First-principles data

| formula | case | method | remark | result |
|---|---|---|---|---|
| amorphous In-Ga-Zn oxide (In:Ga:Zn = 1:3:6) | Zn atom (bonded to 4 O; 2.29 Å from the defect) at an O vacancy holding one H (charge -1; as H on metal; the missing O was bonded to 1 Ga and 3 Zn; nearest metals Zn at 1.4 Å, Zn at 1.4 Å, Zn at 1.6 Å, Zn at 3.4 Å and Zn at 3.4 Å) | HSE06 on r2SCAN geometries | such values missed their lab check; a learned potential made the glass; metals trap two of the electrons, and in HSE06 such forms are almost never as stable as charge +1 | quadrupole coupling C_Q of ⁶⁷Zn 19.0 MHz |
| methylated amorphous SiO2 with 2.8 Si-CH3/nm² and 1.4 OH/nm² (model of SiOCH) | reaction MoOF4 → MoOF3* + F* (opening one of the surface's Si-O bonds), 1.45 nm² cell | rev-vdW-DF2//r2SCAN+rVV10 | not checked against measurements; one patch of a glass that a learned potential made; the slab may have a lower form | reaction energy (from the separated reactants to the adsorbed products) 0.08 eV |
| reaction Rh(Me-amd)(CO)2* + H* → Rh(CO)2* + HMe-amd* on Rh(111) | HMe-amd: N,N'-dimethylacetamidine, Me-amd: N,N'-dimethylacetamidinate | rev-vdW-DF2 | this method puts whole depositions too far uphill | reaction energy (each species adsorbed separately) -0.05 eV |
| reduced-density amorphous InGaZnO4 (ρ = 5.53 g cm⁻³) | O atom (of a hydroxyl; neighbours Ga at 1.98 Å (which has 5 O), Zn at 2.04 Å (5 O), Ga at 2.26 Å (5 O); H at 0.967 Å; 0.97 Å from the defect) at interstitial H (charge +1; as a hydroxyl; nearest metals Zn at 2.4 Å, Ga at 2.6 Å, Ga at 2.6 Å, In at 3.1 Å and Zn at 3.2 Å), 1 eV broadening, energy scale calibrated to ZnO's measured peak | LAK with a full core hole on r2SCAN geometries | such values missed their lab check; a learned potential made the glass | onset of the O K-edge absorption (where the cross-section reaches 0.25 Mb) 533.20 eV; centroid of the O K-edge absorption (over 528 to 548 eV) 539.37 eV; peak energy of the O K-edge absorption (1st of 3 peaks) 537.0 eV; peak energy of the O K-edge absorption (2nd of 3 peaks) 540.4 eV; peak energy of the O K-edge absorption (3rd of 3 peaks) 545.6 eV |
| zinc blende GeSi | Pd_Ge center | r2SCAN with HSE06 band edges | a further charge may be stable | highest stable charge 0.00 e |
| β-gallium(III) oxide | K_i center, in the lowest form on its migration path | HSE06 | a rival form or path lies close; not checked against measurements | lowest principal value of the elastic dipole (positive if it expands the crystal) (charge +1, Fermi level at the valence band top) 18.8 eV; middle principal value of the elastic dipole (positive if it expands the crystal) (charge +1, Fermi level at the valence band top) 21.9 eV; highest principal value of the elastic dipole (positive if it expands the crystal) (charge +1, Fermi level at the valence band top) 34.0 eV |
| interstitial H in amorphous In-Zn oxide (In:Zn = 1:3) | 153-atom sample no. 1 | r2SCAN | a learned potential made the glass; not checked against measurements; the RPA puts such levels lower in energy; the trap may ionise in a larger cell | transition level below conduction band (+1/-1, between each charge's most stable site) -0.73 eV |
| gas-phase dissociation HfCl2(NMe2)⁺ → HfCl(NMe2)⁺ + Cl | - | ωB97M-V//ωB97X-D3(BJ) | not checked against measurements | dissociation energy at 0 K 5.00 eV |